Crystal & Case & Theory & Remark & Core-level Ga 2p3/2 binding energy (from the vacuum level of the adsorbate-free surface, calibrated to one measured line) [eV] \\
\hline
clean (101̄0) surface of GaN & surface Ga atom (bonded to 3 N, and to N of the adsorbate; level with the adsorbate-free surface's top heavy atom; one of 2 alike) beside the adsorbed product of the step N2H4 → NHNH2* + H* (N2H4 dissociates at a bond to H), coverage 1.01 per nm² & r²SCAN ΔSCF on r²SCAN+rVV10 geometries & its lab check passed, but had no case like this; its calibration, in a metal, may not carry over; the product may have lower forms & 1121.79 \\
hydroxyl-covered β-Ga₂O₃(010) slab with 5.8 terminal and 5.8 bridging OH per nm² of surface & surface Ga atom (bonded to 5 O, and to O of the adsorbate; 1.8 Å below the adsorbate-free surface's top heavy atom) beside reacted acetylacetone (enol) (split into C5H7O2 (on Ga) and H (on O)), coverage 0.73 per nm² & r²SCAN ΔSCF on r²SCAN+rVV10 geometries & its lab check passed, but had no case like this; its calibration, in a metal, may not carry over; other products may be lower & 1122.37 \\
α-cristobalite SiO2(101) with 4.9 single silanols per nm² & Ga atom (in C6H18ClGaSbSi2; bonded to Cl and Sb, and to 2 O of the surface) of the adsorbed product of the step O-GaCl2* + Sb(SiMe3)3 → O-GaCl(Sb(SiMe3)2)* + SiMe3Cl (earlier: GaCl3 monomer binds at O-H and loses Cl as HCl), coverage 0.61 per nm² & HSE06 ΔSCF on r²SCAN+rVV10 geometries & its lab check passed, but had no case like this; its calibration, in a metal, may not carry over; the product may have lower forms; less sure, as electrons probably drifted into a level that the hole pulls down & 1123.53 \\